Calculated properties

Crystal, Space group, Functional, Remark, Enthalpy of mixing ΔH_mix from the C2/m end members CsCuAs and CsNiAs [meV/atom]
Cs2CuNiAs2, "P1, #1", r²SCAN+rVV10, doubtful: it includes the strain energy of another functional's geometry, 6.393